First-principles data

At the PET-OMAD-S (machine-learned potential) level, neutral N in an interstitial position (N_i) in tetragonal WSi2 (27-atom supercell, Si-rich conditions) shows a ΔEf of 2.61 eV.